When Br<sub>5</sub>NaU (No. 15) is calculated with r2SCAN+U shifted to the HSE06 gap, the onset of direct absorption at 1 per μm is 3.78 eV, the theoretical onset above band gap is 0.58 eV, the onset of direct absorption at 10 per μm is 4.08 eV, the direct absorption at 589 nm is 0.00 per μm and the efficiency of an ideal solar cell 0.5 μm thick by direct absorption is 0.6 %.

We ran r2SCAN shifted to the HSE06 gap on Ca<sub>3</sub>S<sub>2</sub>Se (No. 164) and found that its onset of direct absorption at 1 per μm is 3.93 eV, its theoretical onset above band gap is 0.82 eV, its onset of direct absorption at 10 per μm is 4.21 eV, its direct absorption at 589 nm is 0.00 per μm and its efficiency of an ideal solar cell 0.5 μm thick by direct absorption is 0.0 %.